compound, symmetry, case, functional, remark, result
wurtzite GaN, "P6_3mc, hexagonal", "complex of a scandium-on-gallium substitution and the nitrogen self-interstitial, charge 0, C1 but nearly Cs symmetry, local vibrational mode: the 3rd highest of 3, in a phonon gap", r²SCAN, -, "modal KE fraction (N neighbor, 1.34 Å from defect N) 0.38; fraction of the mode's kinetic energy on a Ga atom 1.84 Å from the defect's N atom 0.22; kinetic energy distribution (KED) fraction for the N atom in the defect 0.17; fraction of the mode's kinetic energy on a Sc atom 2.00 Å from the defect's N atom 0.10"
cyclo[C(CH2CH)CHCHCHCH]* + * → cyclo[C(CH2C)CHCHCHCH]* + H* over Ir(100), -, -, optB88-vdW//rev-vdW-DF2, the same calculation in rev-vdW-DF2 missed its lab check, "forward barrier E_a,fwd, referenced to the adsorbed reactant 0.72 eV"
Si on Hf's site near the interface of HfO2 on Si(001), -, "2.9 Å into the amorphous HfO2 from interface 2, the lower (001) face of Si against HfO2, at a site bonded to 6 O, Fermi level at the VBM of Si, against Si and hcp Hf", HISS, one site in one model; includes a wider rearrangement of the stack; not converged with the cell's size; a hybrid's energy for a metal is a doubtful reference; not checked against measurements, E_form(q = 0) 1.90 eV
Re, "P6_3/mmc, hexagonal", "freestanding 0.63 nm (10-11) film, 6 atomic layers thick, both Re surface layers 0.35 Å above the subsurface layer as cut, current in the [11-2-3] direction at 300 K", PBEsol + non-self-consistent spin-orbit coupling on rescaled r2SCAN geometries, not checked against measurements, Sharvin conductance per unit width 6.19 G₀/nm; ballistic Landauer conductance per cross-sectional area G/A 0.762 ×10¹⁵ S/m²; (G_bal/A)/(G_bal/A)_bulk 0.772; (σ/τ)/(σ/τ)_bulk at equal constant τ 0.324
first intermediate in the aqueous cleavage of the B-O bond of B(OH)2-OSi(OH)3 (a cluster model of borosilicate glass) by water, -, "6 further explicit waters, in pure water, associative path; at this point: adduct", B3LYP-D4/C-PCM, -, B–O distance to the leaving group 1.445 Å
H3PO4-induced splitting of Si(OH)2F-OSi(OH)3 (SiO2 model cluster) at its Si–O bond under aqueous conditions, -, "etchant 1 mol dm⁻³, 1 additional explicit solvent water, associative mechanism", PBE0-D3(BJ)/SMD//B3LYP-D4, this method missed its lab check, "G(reactant complex) − G(separated reactants) at 25 °C -6.3 kJ mol⁻¹; ΔG(INT1, adduct) at 25 °C relative to separated reactants 17.5 kJ mol⁻¹; Gibbs free energy change from the isolated reactants to the second transition state (hydrogen transfer) at 25 °C 46.6 kJ mol⁻¹; second-intermediate free energy referenced to the free reactants (adduct, 25 °C) 48.3 kJ mol⁻¹; ΔG(TS3, Si–O cleavage) vs. separated reactants at 25 °C 52.2 kJ mol⁻¹; Gibbs free energy of the product complex relative to the separated reactants at 25 °C 13.7 kJ mol⁻¹"
Ni(111) (clean), -, "band of the symmetric Ni-Mo stretch of Mo bonded to Cl, three Ni and two O (mixed with the motion of the slab's own bonds; one mode per cell) at the reacting site after the step MoO2Cl2 → MoO2Cl* + Cl*, 0.8 nm² surface cell", rev-vdW-DF2, the product may have lower forms, average length of the stretching bonds 2.378 Å
"aqueous cleavage of the In-O bond of In(OH)2(H2O)-OGa(OH)2(H2O) (a cluster model of an oxide of In, Ga, Zn or Sn, such as IGZO or ITO) by oxalic acid", -, "3 additional explicit water molecules, 1 M etchant, pathway in which the metal first binds the incoming group", ωB97M-V/SMD//B3LYP-D4, "this method missed its lab check; the metal has fewer neighbors than in many solids, so may react far more easily than its film; the metal may hold too few waters; ωB97M-V's barriers on metals are below measured ones; forms with a further bridge, which can be much lower, were left out", ΔG‡ at 25 °C (maximum rise in G from the reactants or any prior minimum) 59.0 kJ mol⁻¹; log10 of the Eyring rate constant per bond (s⁻¹) at 25 °C and 1 M etchant 2.5
"shorted FeCAP made of (001)-oriented Pca21 ZrO2 and (111)-oriented, titanium-terminated TiN electrodes", -, "8 cation planes thick, rock-salt TiN strained to fit the film, abrupt single-domain model, polarization counted from cubic fluorite, with 1/2 H added for each outermost cation at its top interface, polarized toward the top interface", TASK on r2SCAN+rVV10 geometries, the same calculation in HSE06 missed its lab check, φ_Bn at the interface where P points from the electrode into the film 1.08 eV; Schottky barrier for electrons Φ_Bn (P toward the contact) 0.84 eV; E_F − E_V at the interface that the polarisation points away from 4.05 eV; depth of the valence-band maximum below the electrode Fermi level (P toward the interface) 4.29 eV
the reaction NbBr5* → NbBr4* + Br* on Si-terminated NbSi2(10-12) precovered with 9.8 H per nm², -, 1.53 nm² cell, rev-vdW-DF2, "this method missed its lab check on clean surfaces' barriers; the surface itself rearranges; the layer rearranges into a higher form than its reference, and a lower one may exist", "E_TS − E(gas-phase reactant) -1.40 eV; TS energy shift, covered minus clean surface, gas-referenced 1.36 eV"
C, Fd-3m, "Pt on C's site, in its lowest form at each charge", DD-r2SCAN, the spin is unsure, "minimum principal component of the elastic dipole tensor for q = 0 (positive = expansive) 29.7 eV; P_2 (q = 0), elastic dipole tensor eigenvalue with P_1 ≤ P_2 ≤ P_3 (positive for expansion) 30.8 eV; largest principal value of the elastic dipole tensor in charge state 0 (positive for lattice expansion) 66.4 eV"
substitutional C at the S site in a freestanding 2H-MoS2 monolayer under a tensile biaxial strain of 4%, -, -, dielectric-dependent range-separated hybrid r2SCAN, -, stable charge state at midgap Fermi level 0.00 e; highest thermodynamically stable charge state 0.00 e; most negative thermodynamically stable charge -1 e